1. PdCo6 (100) surface (C2/m, No. 12), thickness t = 11.7 Å: PBEsol calculated energy band gap 0.00 eV
2. Ti3ScN4 (Pm-3m, No. 221): LDA enthalpy of mixing ΔH_mix from the Fm-3m end members ScN and TiN 25.90 meV/atom